| crystal | space group | functional | result |
|---|---|---|---|
| Rh₆ZnP₄ | P6̄m2 | DFT-r2SCAN | distance between the nearest rhodium and phosphorus atoms 2.27 Å; distance between the nearest rhodium and zinc atoms 2.78 Å |
| CuInCl₄ | I4̄ | r2SCAN+rVV10 | distance between the nearest copper and chlorine atoms 2.30 Å; distance between the nearest indium and chlorine atoms 2.39 Å |
| CuMn₃O₈ | R3̄m | r2SCAN+U+rVV10 | distance between the nearest manganese and oxygen atoms 1.90 Å; distance between the nearest copper and oxygen atoms 1.93 Å |
| NaGa₂Br₃ | I4/mmm | r2SCAN+rVV10 | distance between the nearest sodium and bromine atoms 2.87 Å; distance between the nearest gallium and bromine atoms 3.02 Å |
| CdIn₂Cl₂F₂ | C2/m | r2SCAN+rVV10 | distance between the nearest cadmium and fluorine atoms 2.28 Å; distance between the nearest indium and fluorine atoms 2.43 Å; distance between the nearest cadmium and chlorine atoms 2.59 Å |
| C₆H₉ClN₂O₆S | P2₁ | r2SCAN+rVV10 | distance between the nearest hydrogen and nitrogen atoms 1.02 Å; distance between the nearest carbon and hydrogen atoms 1.08 Å; C–C nearest-neighbor distance 1.38 Å; distance between the nearest oxygen and chlorine atoms 1.44 Å; distance between the nearest oxygen and sulfur atoms 1.44 Å |
| K₂LiCuCl₆ | P2₁/c | r2SCAN+rVV10 | distance between the nearest copper and chlorine atoms 2.20 Å; distance between the nearest lithium and chlorine atoms 2.25 Å; distance between the nearest potassium and chlorine atoms 3.13 Å |
| Fr₂KHoCl₆ | Fm3̄m | r2SCAN+rVV10 | distance between the nearest holmium and chlorine atoms 2.60 Å; distance between the nearest potassium and chlorine atoms 2.94 Å; distance between the nearest francium and chlorine atoms 3.92 Å |
| K₃LaNd₂O₆ | C2/m | DFT-r2SCAN | distance between the nearest neodymium and oxygen atoms 2.41 Å; distance between the nearest lanthanum and oxygen atoms 2.45 Å; distance between the nearest potassium and oxygen atoms 2.81 Å |
| C₁₂H₂₆N₆O₈ | P1̄ | r2SCAN+rVV10 | distance between the nearest hydrogen and nitrogen atoms 1.01 Å; distance between the nearest carbon and hydrogen atoms 1.09 Å; distance between the nearest hydrogen and oxygen atoms 1.21 Å; distance between the nearest carbon and oxygen atoms 1.24 Å; distance between the nearest carbon and nitrogen atoms 1.33 Å |
| BaCu4Sn2 | I4/mcm | DFT-r2SCAN | Cu–Cu nearest-neighbor distance 2.45 Å; distance between the nearest copper and tin atoms 2.67 Å; distance between the nearest barium and copper atoms 3.36 Å |
| MgMn₅I₁₂ | C2/m | r2SCAN+U+rVV10 | distance between the nearest magnesium and iodine atoms 2.92 Å; distance between the nearest manganese and iodine atoms 2.92 Å |
| Rh₂S₂IBr | Cm | r2SCAN+rVV10 | distance between the nearest rhodium and sulfur atoms 2.28 Å; distance between the nearest rhodium and bromine atoms 2.64 Å; distance between the nearest rhodium and iodine atoms 2.73 Å |
| Mg₇Bi₃N₂ | Cmmm | r2SCAN+rVV10 | distance between the nearest magnesium and nitrogen atoms 2.14 Å; distance between the nearest magnesium and bismuth atoms 3.06 Å |
| K3Pb2ZrS6 | C2/m | r2SCAN+rVV10 | distance between the nearest zirconium and sulfur atoms 2.60 Å; distance between the nearest lead and sulfur atoms 2.88 Å; distance between the nearest potassium and sulfur atoms 3.09 Å |
| Sr2InRhO6 | P21/c | DFT-r2SCAN | distance between the nearest rhodium and oxygen atoms 1.92 Å; distance between the nearest indium and oxygen atoms 2.13 Å; distance between the nearest strontium and oxygen atoms 2.49 Å |
| FrPtTeO₆ | P312 | DFT-r2SCAN | distance between the nearest tellurium and oxygen atoms 1.95 Å; distance between the nearest platinum and oxygen atoms 1.98 Å; distance between the nearest francium and oxygen atoms 3.12 Å |
| CsTl₃Br₆ | P2₁/c | r2SCAN+rVV10 | distance between the nearest thallium and bromine atoms 2.74 Å; distance between the nearest cesium and bromine atoms 3.46 Å |
| K₅SnBi₃ | P2₁/c | r2SCAN+rVV10 | distance between the nearest tin and bismuth atoms 2.92 Å; distance between the nearest potassium and bismuth atoms 3.51 Å |
| In₁₆Sn₁₂Bi | Cm | DFT-r2SCAN | distance between the nearest indium and tin atoms 2.98 Å; Sn–Sn nearest-neighbor distance 2.98 Å; In–In nearest-neighbor distance 3.04 Å; distance between the nearest tin and bismuth atoms 3.06 Å |
| K₂AcReO₆ | Fm3̄m | DFT-r2SCAN | distance between the nearest rhenium and oxygen atoms 1.88 Å; distance between the nearest actinium and oxygen atoms 2.46 Å; distance between the nearest potassium and oxygen atoms 3.08 Å |
| SrAg3Au2 | P6/mmm | DFT-r2SCAN | distance between the nearest silver and gold atoms 2.83 Å; distance between the nearest strontium and gold atoms 3.27 Å |
| InGaSnF6 | P3m1 | r2SCAN+rVV10 | distance between the nearest gallium and fluorine atoms 1.87 Å; distance between the nearest tin and fluorine atoms 2.20 Å; distance between the nearest indium and fluorine atoms 2.46 Å |
| PaVO₅ | C2/c | DFT-r2SCAN | distance between the nearest vanadium and oxygen atoms 1.71 Å; distance between the nearest protactinium and oxygen atoms 2.09 Å |
| Sn₃Br₅Cl | Cmmm | r2SCAN+rVV10 | distance between the nearest tin and chlorine atoms 2.82 Å; distance between the nearest tin and bromine atoms 2.92 Å |
| dimanganese nitride (Mn₂N) | P4₂/mnm | DFT-r2SCAN | distance between the nearest manganese and nitrogen atoms 2.02 Å |
| La6MgCu2 | Immm | DFT-r2SCAN | Cu–Cu nearest-neighbor distance 2.59 Å; distance between the nearest lanthanum and copper atoms 2.90 Å; distance between the nearest lanthanum and magnesium atoms 3.28 Å |
| RaCaSi | P4/nmm | DFT-r2SCAN | distance between the nearest calcium and silicon atoms 3.08 Å; distance between the nearest radium and silicon atoms 3.46 Å |
| Ca3AgAl3 | C2/m | DFT-r2SCAN | Al–Al nearest-neighbor distance 2.61 Å; distance between the nearest silver and aluminum atoms 2.66 Å; distance between the nearest calcium and aluminum atoms 3.22 Å |
| Ca₃Rh₄In₄ | I4̄3m | DFT-r2SCAN | distance between the nearest rhodium and indium atoms 2.54 Å; distance between the nearest calcium and indium atoms 3.30 Å |
| BaPtIn₂ | Cmcm | DFT-r2SCAN | distance between the nearest platinum and indium atoms 2.79 Å; distance between the nearest barium and platinum atoms 3.25 Å |
| Sc(SH)S | Cmc2₁ | r2SCAN+rVV10 | distance between the nearest hydrogen and sulfur atoms 1.35 Å; distance between the nearest scandium and sulfur atoms 2.54 Å |